ωB97M-V/C-PCM//B3LYP-D4 predicts that the reaction H$_2$O + Ge(GeH$_3$)$_3$(OGeH$_3$) → GeH$_3$(OH) + Ge(OH)(GeH$_3$)$_3$ in aqueous solution (undissociated solutes at 1 mol L⁻¹ in pure water, no explicit solvent molecules) (remark: checked against only a few measurements) has a Gibbs energy of reaction at 25 °C of -2.6 kJ/mol.
PBE0-D3(BJ)/SMD//B3LYP-D4 gives the reaction CH$_3$C(O)OOH + SiH(OH)(SiH$_3$)$_2$ → CH$_3$COOH + Si(OH)$_2$(SiH$_3$)$_2$ in aqueous solution (undissociated solutes at 1 mol L⁻¹ in pure water, no explicit solvent molecules) (remark: checked against only a few measurements) a Gibbs energy of reaction at 25 °C of -424.0 kJ/mol.
ωB97M-V/C-PCM//B3LYP-D4 predicts that the reaction H$_2$O + Si(OH)$_2$(NHSiH$_3$)$_2$ → SiH$_3$(NH$_2$) + Si(OH)$_3$(NHSiH$_3$) in aqueous solution (undissociated solutes at 1 mol L⁻¹ in pure water, no explicit solvent molecules) (remark: checked against only a few measurements) has a Gibbs energy of reaction at 25 °C of -40.0 kJ/mol.
ωB97M-V/SMD//B3LYP-D4 gives the reaction H$_2$SO$_4$ + Ti(OH)$_3$(OTi(OH)$_3$) → Ti(OH)$_3$(OS(O)$_2$(OH)) + Ti(OH)$_4$ in aqueous solution (undissociated solutes at 1 mol L⁻¹ in pure water, no explicit solvent molecules) (remark: checked against only a few measurements) a Gibbs energy of reaction at 25 °C of -11.0 kJ/mol and an electronic energy of reaction of -0.9 kJ/mol.
PBE0-D3(BJ)/SMD//B3LYP-D4 gives the aqueous reaction H3PO4 + H8O12Si4 (SMILES O[Si]1(O)O[Si](O)(O)O[Si](O)(O)O[Si](O)(O)O1) → Si(OH)2(OP(O)(OH)2)(OSi(OH)2(OSi(OH)2(OSi(OH)3))) (undissociated molecules at 1 mol/L in pure water, no explicit solvent) (remark: checked against only a few measurements) a Gibbs energy of reaction at 25 °C of -8.1 kJ/mol.
ωB97M-V/SMD//B3LYP-D4 predicts that the conversion of H$_3$PO$_4$ and Si(OH)$_3$(OSiH$_3$) to Si(OH)$_3$(OP(O)(OH)$_2$) and SiH$_3$(OH) in aqueous medium (undissociated solutes at 1 mol L⁻¹ in pure water, no explicit solvent molecules) (remark: checked against only a few measurements) has a Gibbs energy of reaction at 25 °C of 12.1 kJ/mol and an electronic energy of reaction of 6.0 kJ/mol.
PBE0-D3(BJ)/SMD//B3LYP-D4 predicts that the conversion of B(OH)$_2$(OB(OH)$_2$) and H$_2$O into 2 B(OH)$_3$ in water (undissociated solutes at 1 mol L⁻¹ in pure water, no explicit solvent molecules) (remark: checked against only a few measurements) has a Gibbs energy of reaction at 25 °C of -19.8 kJ/mol.
PBE0-D3(BJ)/SMD//B3LYP-D4 gives the reaction Si(OH)$_3$(NH$_2$) + H$_2$O → NH$_3$ + Si(OH)$_4$ in aqueous solution (undissociated solutes at 1 mol L⁻¹ in pure water, no explicit solvent molecules) (remark: checked against only a few measurements) a Gibbs energy of reaction at 25 °C of -42.2 kJ/mol.
ωB97M-V/SMD//B3LYP-D4 predicts that the aq. reaction forming Ta(O)Cl(OH)$_2$ plus Ta(O)(OH)$_3$ from HCl plus Ta(O)(OH)$_2$(OTa(O)(OH)$_2$) (undissociated solutes at 1 mol L⁻¹ in pure water, no explicit solvent molecules) (remark: checked against only a few measurements) has a Gibbs energy of reaction at 25 °C of -10.1 kJ/mol and an electronic energy of reaction of -4.9 kJ/mol.
ωB97M-V/C-PCM//B3LYP-D4 predicts that the aqueous reaction H2O + GeH(OH)2(SiH3) → H2 + Ge(OH)3(SiH3) (undissociated molecules at 1 mol/L in pure water, no explicit solvent) (remark: checked against only a few measurements) has a Gibbs energy of reaction at 25 °C of -29.4 kJ/mol.
ωB97M-V/C-PCM//B3LYP-D4 gives the aqueous reaction H3PO4 + Ti(OH)3(NHTi(OH)3) → Ti(OH)3(OP(O)(OH)2) + Ti(OH)3(NH2) (undissociated molecules at 1 mol/L in pure water, no explicit solvent) (remark: checked against only a few measurements) a Gibbs energy of reaction at 25 °C of -87.7 kJ/mol.
LC-ωPBE-D3(BJ)/SMD//B3LYP-D4 predicts that the aqueous reaction H3PO4 + [In(OH)3(NH2)]⁻ → NH3 + [P(O)(OH)2(OIn(OH)3)]⁻ (undissociated molecules at 1 mol/L in pure water, no explicit solvent) (remark: checked against only a few measurements) has a Gibbs energy of reaction at 25 °C of -115.3 kJ/mol.
DLPNO-CCSD(T)/CBS//B3LYP-D4 plus ωB97M-V/SMD solvation predicts that the aqueous reaction HF + Sn(OH)3(OSi(OH)3) → Si(OH)4 + SnF(OH)3 (undissociated molecules at 1 mol/L in pure water, no explicit solvent) (remark: checked against only a few measurements; the continuum hydrates HF too weakly) has a Gibbs energy of reaction at 25 °C of -26.1 kJ/mol.
LC-ωPBE-D3(BJ)/SMD//B3LYP-D4 gives the forward reaction of the aqueous equilibrium HF + [Ga(OH)$_3$(NH$_2$)]⁻ ⇌ NH$_3$ + [GaF(OH)$_3$]⁻ (undissociated solutes at 1 mol L⁻¹ in pure water, no explicit solvent molecules) (remark: checked against only a few measurements; the continuum hydrates HF too weakly; continuum solvation is poor at so high a charge) a Gibbs energy of reaction at 25 °C of -103.4 kJ/mol.
ωB97M-V/C-PCM//B3LYP-D4 gives the aqueous reaction HF + Si(OH)3(SiH2OH) → SiH3(OH) + SiF(OH)3 (undissociated molecules at 1 mol/L in pure water, no explicit solvent) (remark: checked against only a few measurements) a Gibbs energy of reaction at 25 °C of -174.5 kJ/mol.
DLPNO-CCSD(T)/CBS//B3LYP-D4 plus ωB97M-V/SMD solvation predicts that the aq. reaction forming Ga(OH)$_3$(H$_2$O) plus SnCl(OH)$_3$ from HCl plus Sn(OH)$_3$(OGa(OH)$_2$(H$_2$O)) (undissociated solutes at 1 mol L⁻¹ in pure water, no explicit solvent molecules) (remark: checked against only a few measurements) has a Gibbs energy of reaction at 25 °C of -53.6 kJ/mol.